Simulation summary

[LDA] Na4Br3Cl (Pm-3m, #221): energy of mixing from NaBr and NaCl in the Fm-3m structure = 9.486 meV/atom